DFT results

Compound & Space group & System & Method & Remark & Result \\
\hline
monoclinic hafnium oxide & P21/c, #14 & nearest-neighbor Ca_{Hf}–Ti_{Hf} pair, charge -1, spin 1/2, about C1 symmetry, nucleus: O with 1 Ti at 1.87 Å, 1 Hf at 2.12 Å and 1 Ca at 2.53 Å, 2.16 Å from the atom with the most spin & r2SCAN on HSE06 geometries & this charge is never the stable one & ¹⁷O quadrupole coupling constant -5.78 MHz; ∫(ρ↑ − ρ↓) dV over the atom's Voronoi cell 0.388 electrons \\
oxygen vacancy near the interface of silicon (001) with HfSiO4 & - & 2.7 Å into the amorphous HfSiO4 from interface 1, the upper (001) face of Si against HfSiO4, total charge 0, reaction: the O vacancy + H2 → 2 H on its cations & r2SCAN+rVV10 & one path at one site in one model; the end differs between HSE06 and r2SCAN; not checked against measurements & E_FS − E(site⁰) − E(H2, gas) -0.44 eV \\
a shorted capacitor of polar (Pca21) ZrO2 (111) between Ru(0001) electrodes & - & 6 cation planes thick, hcp Ru strained to fit the film, abrupt single-domain model, polarization counted from cubic fluorite, with 1 O added for each outermost cation at its top interface, polarized toward the top interface & PBEsol on r2SCAN+rVV10 geometries & not checked against measurements & top-interface n-type SBH change from its stoichiometric value 0.24 eV \\
bare Mo(110) & - & band of the antisymmetric C-H stretch of CH3 bonded to N (2 modes per cell) at the reacting site after the step SiMe3(NMe2) → SiMe3* + NMe2*, 1.1 nm² cell & rev-vdW-DF2 & the product may have lower forms & ⟨d⟩ of the stretching bonds 1.109 Å \\
hydroxylated α-quartz SiO2(10-10) with 7.6 vicinal silanols nm⁻² & - & etch step (*O)2SiF2 + H2O(g) → (*O)SiF2(OH) + *OH (H2O breaking the Si-O back bond; once the site has reacted with 1 HF), 1.31 nm² slab model & r2SCAN+rVV10 & - & new Si-O bond length in the product 1.61 Å; new O-H bond length in the product 0.98 Å \\
cubic scandium oxide & - & Co_{Sc}, site 8a, first coordination shell 6 × O, average site–O distance 2.12 Å & r2SCAN with HSE06 band edges & less sure for a partly filled d or f shell; the host's gap may be too narrow; this method missed its lab check & transition level ε(2−/−) measured from the VBM 4.92 eV; transition level ε(2−/−) measured down from the CBM 0.77 eV \\
gallium antimonide-I & - & Be_{Ga}, q = -1 & r2SCAN & - & q_Bader(Sb) averaged over 4 atoms 2.5 Å from the defect center -0.60 e; q_Bader(Ga) averaged over 12 atoms 4.3 Å from the defect center 0.31 e \\
otherwise clean InP(110) & - & reaction Cl* → Cl(g) (desorption of a radical) at a surface In atom, a neighbouring P bears nothing, 1.47 nm² cell & HSE06-D3(BJ)//r2SCAN+rVV10 & not checked against measurements & energy change on desorption 2.45 eV \\